{"formula": "Si dangling bond with three N back-bonds and added SH near the Si3N4 interface on the polar faces of GaN", "case": "5.1 Å from the N-face GaN (000-1) interface (interface 2) into the amorphous Si3N4", "xc": "HISS", "remark": "one site in one model; the site was built around H, so may be tight; a lower structure may be missing; not checked against measurements", "binding energy (positive if bound) relative to a free SH radical (charge 0 before and after) [eV]": 2.43, "binding energy (positive if bound) relative to a free SH radical (Fermi level at the CBM of GaN) [eV]": 1.85}
{"formula": "C dangling bond (backed by three C, a C on a Si site of the top layer) with added SH near the interface of SiO2 on the polar faces of 4H-SiC (model 4)", "case": "1.1 Å inside 4H-SiC from interface 1, SiO2/4H-SiC on the (0001) Si face", "xc": "HISS", "remark": "one site in one model; the site was built around H, so may be tight; a lower structure may be missing; the passivant also bonds to other atoms; its rebonding leaves an atom further out short of a bond; its depth differs with its charge; not checked against measurements", "binding energy (positive if bound) relative to a free SH radical (Fermi level at the VBM of 4H-SiC) [eV]": 0.46}